First-principles data

- indium monoselenide (InSe), sheet: TPSS mean electron mass 0.19 m_e
- Mg7PbSe6Te2 [Amm2]: PBE+D3(BJ) mean electron mass 0.57 m_e
- rhombohedral Mg$_6$ZnS$_7$ [R$\bar{3}$m], uniaxially strained by -2% along [0001]: PBEsol (remark: doubtful: the result may have an error that comes from the set-up or the analysis) mean electron mass 0.40 m_e
- orthorhombic lithium metagermanate (Li$_2$GeO$_3$) [Cmc2$_1$]: LDA mean electron mass 0.52 m_e
- ScInN2 [P3m1]: PBEsol mean electron mass 0.54 m_e
- orthorhombic Ag$_2$PbGeTe$_4$ [Ama2], under biaxial strain of -2.4% in the (001) plane: TPSS mean electron mass 0.43 m_e
- ordered In$_{0.75}$Ga$_{0.25}$Se, sheet: PBE mean electron mass 0.17 m_e
- monoclinic InGa$_2$Al$_3$P$_6$ [Cm], uniaxial ε_[001] = +1.6%, ε$_⊥$ = 0: PBEsol mean electron mass 0.34 m_e
- orthorhombic LaBiAl$_2$O$_6$ [Imm2]: PBEsol mean electron mass 0.35 m_e
- Hf3TiO8 [Immm]: PBEsol (remark: doubtful) mean electron mass 1.35 m_e
- cubic Mg$_3$NCl$_3$ [Pm$\bar{3}$m]: PBEsol mean electron mass 0.24 m_e
- rhombohedral ordered Sr$_{0.5}$Ca$_{0.5}$O [R$\bar{3}$m], uniaxial ε_[0001] = +2.4%, ε$_⊥$ = 0: PBEsol mean electron mass 0.55 m_e
- trigonal Ga$_3$Al$_3$P$_5$As [P3m1], under biaxial strain of -0.5% in the (0001) plane: rSCAN mean electron mass 0.32 m_e
- rhombohedral HfGe$_5$N$_8$ [R$\bar{3}$m]: rev-vdW-DF2 mean electron mass 0.13 m_e
- hexagonal ordered GaSe$_{0.5}$S$_{0.5}$ [P6$_3$mc], under biaxial strain of -1.5% in the (0001) plane: BLYP+D3(BJ) (remark: doubtful) mean electron mass 0.14 m_e
- hexagonal cadmium sulfide (CdS) [P6$_3$mc]: GLLB-SC mean electron mass 0.17 m_e; vs measured: CdS (phase not stated): electron mass 0.2 m_e (isotropic)
- rhombohedral LaYAl$_2$O$_6$ [R32], under biaxial strain of -2.4% in the (0001) plane: PBEsol (remark: doubtful) mean electron mass 1.08 m_e
- ordered Sb$_2$Se$_{1.5}$Te$_{1.5}$, sheet: PBEsol mean electron mass 0.11 m_e
- perovskite cadmium metastannate, uniaxially strained by +2.25% along [010]: PBE mean electron mass 0.13 m_e
- HfZrSe4 [P21/m], -2% uniaxial strain along [100]: GLLB-SC mean electron mass 0.40 m_e
- hexagonal WMoS$_2$Se$_2$ [P$\bar{6}$m2]: rev-vdW-DF2 mean electron mass 0.64 m_e
- alpha-silicon nitride, under biaxial strain of +3% in the (11$\bar{2}$0) plane: PBE mean electron mass 0.43 m_e; vs measured: Si3N4 (amorphous): electron mass 0.5 m_e (film, approximate value)
- trigonal HfSi$_3$O$_8$ [P3m1]: r²SCAN mean electron mass 0.69 m_e
- trigonal ScInAlN$_3$ [P3m1], +3.6% [1$\bar{1}$00]/[0001] shear strain: AM05 mean electron mass 0.45 m_e